Computed values

Calculations on gaseous MoF2Cl3 (name: trichlorodifluoromolybdenum) with binary-encounter-Bethe (BEB) theory on G0W0 levels//ωB97X-D3(BJ) (remark: not checked against measurements) yield a maximum total ionisation cross section by electron impact of 16.5 Å² and an electron kinetic energy at the ionisation cross-section peak (E_peak) of 80 eV.
Calculations on gaseous YCl3(thf)⁺ (doublet, cation of: trichloro(tetrahydrofuran)yttrium) with ωB97X-D3(BJ) yield a θ_max(Cl–Y–O) of 110 deg.
With LDA on PBEsol geometries, we obtain for randomly distributed substitutional Pt on Ru sites in ruthenium aluminide (RuAl) (No. 221) (6% of Ru sites, equivalent to 2.8 per 100 total lattice sites) a density of states at the Fermi level of 0.75 states/(eV atom).
Calculations on an O atom (bonded to 1 In and 3 Ga; 2.70 Å from the defect) at interstitial H (charge +1; as a hydroxyl; nearest metals Ga at 2.5 Å, In at 2.6 Å, Ga at 2.6 Å, In at 2.6 Å and Ga at 2.7 Å) in amorphous ternary oxide containing indium and gallium in a mole ratio of 1 to 5 with HSE06 on r2SCAN geometries (remark: such values missed their lab check; a learned potential made the glass) yield an oxygen-17 quadrupolar coupling C_Q of 3.22 MHz.
With RPBE//rev-vdW-DF2, we obtain for NH3* → NH2* + H* on Mo(321) already carrying 3.0 × 10¹⁴ (CH3)3CN/cm² (in-plane cell area 1.67 nm²) (remark: the layer has a lower arrangement that the search missed; counts from the reactant's rearranged layer; the top may be too high, as its layer is in a higher form than the reactant's; the search may have missed a lower arrangement of the layer; any barrier to entering the layer is left out) a transition-state energy referenced to the vapor-phase reactant of 0.91 eV.
With RPBE on r2SCAN geometries, we obtain for vacancy-mediated Bi diffusion in tantalum carbide (TaC) (No. 225) (substitutional on the C site, paired with V_C) (remark: the same calculation in r2SCAN missed its lab check; may not be converged with the cell's size) a Q at fixed vacancy concentration of 3.22 eV.
Calculations on an extra Ir atom in amorphous Zr2Al2O7 (charge +1, mean over cells) with DFT (r2SCAN) (remark: a learned potential made the glass) yield a Bader charge of iridium (Ir) at the saddle point of the diffusion hop of 0.30 e, a total magnetization at the diffusion saddle point of 0.0 μ_B, a nearest-neighbor distance of Ir at the transition state of migration of 1.98 Å and a saddle-point strain energy of the amorphous network during migration of 3.06 eV.
Calculations on CHCCHCHC* → CHCCH* + CHC* on the N-terminated ε-TaN(10-11) surface with harmonic transition-state theory on RPBE//rev-vdW-DF2 (remark: the barrier may be far too high, as the path may not begin at the reactant's lowest pose) yield a 200 °C forward rate constant, log10(k/s⁻¹) of 2.8, a 300 °C forward rate constant, log10(k/s⁻¹) of 4.8, a 400 °C forward rate constant, log10(k/s⁻¹) of 6.2 and a log₁₀(k_−1/s⁻¹), reverse step, per site with θ = 1 for each reacting adsorbate, T = 300 °C of 3.1.
Calculations on C/O co-substituted wurtzite-type Al0.75Sc0.25N with anion fractions x_C = 4.17% and x_O = 4.17% (zero external stress, single Al36Sc12C2N44O2 SQS cell, concerted ferroelectric switching via layered hexagonal geometry) with r2SCAN+rVV10 (remark: this method missed its lab check; real films switch at far lower fields) yield an intrinsic coercive field from the maximum slope of the switching path, forward of 15.3 MV/cm and an intrinsic coercive field from max. dE/dP along the path, backward switching of 15.6 MV/cm.
Calculations on the reaction Ni(iPr-dad)2* → Ni(iPr-dad)* + iPr-dad* on Al/Ni-terminated NiAl(110) precovered with 0.6 iPr-dad per nm² (1.64 nm² cell, iPr-dad: 1,4-diisopropyl-1,4-diazabutadiene) with rev-vdW-DF2 (remark: this method missed its lab check on clean surfaces' barriers; the path may rise further; only an estimate, as no saddle converged) yield an activation barrier relative to the adsorbed reactant of 1.19 eV.
Calculations on antimony vacancies in gallium antimonide (GaSb) (charge state +1, free-carrier scattering neglected) with r2SCAN + T-matrix and Boltzmann transport (remark: this method missed its lab check on dopants that give free carriers; the defect's scattering is probably a little low; a lower structure may have been missed; this charge state may not be the stable one) yield a defect concentration for a 10% reduction in lattice thermal conductivity at 300 K of 1.3e+18 cm^-3 and a defect concentration for a 50% reduction in lattice thermal conductivity at 300 K of 2.2e+19 cm^-3.
With DFT (r2SCAN), we obtain for a pair made of a substitutional Zn atom and a substitutional Zn atom (ZnSi–ZnSi) in silicon (Si) (spin-polarized, total moment 1 μB at charge state -1 and 0 μB at charge state -2) (remark: depends on the cell's size; such values missed their lab check) a luminescence band width at 0 K for capture of an electron by the defect with charge -1 of 0.06 eV and a spectral width of the emission at T = 0 K (h⁺ capture, initial q = -2) of 0.05 eV.